First-principles data

Task: estimate the r2SCAN+rVV10 result for CsCu₂Sc₃Se₆ (C2/m).
Answer: interfacial adhesion work W_adh with Ag(001) at the r²SCAN+rVV10 level 0.53 J m-2